- Tl2SnPbS3 (Cm): PET-MAD-S 1.6 (machine-learned potential) highest Gamma-point phonon wavenumber of the calculated cell 254.0 cm⁻¹, enthalpy of mixing ΔH_mix from the C2/m end members Tl2Pb2S3 and Tl2Sn2S3 3.526 meV per atom
- Ra3Sr2CaSe3Te3 (Cm, no. 8): DFT (PBEsol) highest Gamma-point phonon wavenumber of the calculated cell 158.6 cm⁻¹, enthalpy of mixing ΔH_mix from the R3m end members RaSrSeTe and RaCaSeTe 3.462 meV per atom, m_h* (harmonic average over directions) 0.409 m₀
- B2AsP (P3m1), 1 + 1 superlattice: DFT (PBEsol) highest Gamma-point phonon wavenumber of the calculated cell 761.3 cm⁻¹
- Sn2Pb2S3Se (Pmmm, no. 47): WC highest Gamma-point phonon wavenumber of the calculated cell 213.3 cm⁻¹
- scandium chloride (R-3, no. 148): rVV10 highest Gamma-point phonon wavenumber of the calculated cell 342.2 cm⁻¹
- Ag2InCl3 (Immm): DFT (PBEsol) highest Gamma-point phonon wavenumber of the calculated cell 236.5 cm⁻¹
- PbGeSi4 (Cm, no. 8): hybrid DFT (HSE06) highest Gamma-point phonon wavenumber of the calculated cell 510.4 cm⁻¹
- In3AlGa2P5Bi (Cm, no. 8): DFT (r2SCAN) highest Gamma-point phonon wavenumber of the calculated cell 410.6 cm⁻¹, enthalpy of mixing ΔH_mix from the Cm end members In3Al3P5Bi and In3Ga3P5Bi -10.45 meV per atom
- NiTaO4 (F222, no. 22), at the lattice parameters of FeTaO4: PET-OMat-S (machine-learned potential) highest Gamma-point phonon wavenumber of the calculated cell 857.4 cm⁻¹
- rhombohedral potassium niobate: MACE-MPA-0+D3(BJ) (machine-learned potential) highest Gamma-point phonon wavenumber of the calculated cell 878.8 cm⁻¹
- Mg6SeO5 (P31m): DFT (r2SCAN) highest Gamma-point phonon wavenumber of the calculated cell 605.4 cm⁻¹, enthalpy of mixing ΔH_mix from the P63mc end members MgSe and MgO 73.37 meV per atom
- Ca8Zn3Ag (P422): DFT (PBEsol) (remark: doubtful: the k-mesh, or the interpolation on it, may be too coarse) highest Gamma-point phonon wavenumber of the calculated cell 177.2 cm⁻¹